Simulation summary

Within ωB97M-V//r2SCAN+rVV10, the reaction Al(OCH3)* + F* + Si(CH3)3(OCH3)(g) → Al(OCH3)2* + SiF(CH3)3(g) at a top Al atom (originally bonded to 3 N and 3 F) on AlN (0001) slab carrying 0.75 F per top Al (1.33 nm² surface cell) (remark: not checked against measurements; a state may be metastable; the polar slab has an unscreened field) is found to have a reaction energy of the ligand's uptake of -0.65 eV. Within r2SCAN+rVV10, acetylacetone (enol) adsorbed on Cu(100), with half a layer of Cl in fourfold hollows (c(2×2)) (adsorbed as the whole molecule, 0.99 per square nanometre) is found to have a net Bader charge on the adsorbate of 0.00 e and a work function change on adsorption of 0.04 eV. a short-circuited TiC(111)/HfO₂(001)/TiC(111) capacitor with a polar Pca2_1 film and Ti-terminated electrodes (film thickness 8 cation planes, misfit strain taken up by rock-salt TiC, sharp interfaces, no domain walls, P measured from cubic fluorite) was studied in PBEsol on r2SCAN+rVV10 geometries (remark: the same calculation in r2SCAN+rVV10 missed its lab check; includes any change in the interface's bonding), where its change in the electron barrier on polarization switching (pointing away from the electrode minus toward it) equals 0.43 eV. (001)-oriented polar orthorhombic Hf₀.₅Zr₀.₅O₂ (space group Pca2_1) between short-circuited (110)-oriented tungsten electrodes (thickness 8 cation planes, ordered alloy, bcc W electrodes strained onto the film, abrupt single-domain, P with respect to cubic fluorite, polarized bottom→top, an extra O atom sitting between cation planes 7 and 8 counted from the bottom, one per 79 Å², no net cell charge, planes counted from the interface the polarization points away from) was studied in r2SCAN+rVV10 (remark: not checked against measurements), where its density of states at the Fermi level in cation plane 1 equals 0.10 per eV per cation, its density of states at the Fermi level in cation plane 2 equals 0.0052 per eV per cation, its density of states at the Fermi level in cation plane 3 equals 0.00027 per eV per cation, its density of states at the Fermi level in cation plane 4 equals 2.1e-05 per eV per cation, its density of states at the Fermi level in cation plane 5 equals 4.8e-05 per eV per cation and its density of states at the Fermi level in cation plane 6 equals 0.00057 per eV per cation. magnesium- and antimony-doped TiO₂ anatase (1 Mg and 2 Sb in place of titanium in 16 formula units) (lowest-energy configuration found, zero stress, space group C2, axes of the ideal anatase cell with a ≤ b) was studied in PBEsol (remark: the same calculation in r2SCAN+rVV10 missed its lab check), where its soft-mode frequency along a equals 244 cm-1, its soft-mode frequency along b equals 244 cm-1, its soft-mode frequency along c equals 309 cm-1, its soft-mode share of the ionic permittivity along a equals 0.13, its soft-mode share of the ionic permittivity along b equals 0.13 and its soft-mode share of the ionic permittivity along c equals 0.31. The reaction Cl* + H* → HCl(g) (recombinative desorption) at facing atoms of two dimer rows (Ge-Cl and Sn-H) on otherwise H-saturated Ge(001)(2×1) (2.56 nm² surface cell) was studied in HSE06-D3(BJ)//r2SCAN+rVV10 (remark: not checked against measurements), where its reaction energy (to the separated products) equals 2.11 eV, its reaction energy (to the adsorbed products, before desorption) equals 1.85 eV and its desorption energy of the gaseous product equals 0.25 eV. A C atom (bonded to 3 C) of intact adsorbed benzaldehyde on hydroxylated monoclinic ZrO₂ (1̄11) facet with 4.5 μ-OH groups per nm² (adsorption density 0.75 nm⁻²) was studied in HSE06 ΔSCF on r2SCAN+rVV10 geometries (remark: its lab check passed, but had no case like this; a bond of the surface opens), where its core-level C 1s binding energy (from the vacuum level of the adsorbate-free surface, calibrated to one measured line) equals 289.59 eV. Within HSE06 on r2SCAN geometries, an O atom (bonded to 1 In and 2 Ga at 1.85 to 2.22 Å) in amorphous In-Ga-Zn oxide (In:Ga:Zn = 2:3:1) (defect-free, quenched sample 6) (remark: such values missed their lab check; a learned potential made the glass) is found to have a quadrupole coupling C_Q of ¹⁷O of -5.02 MHz.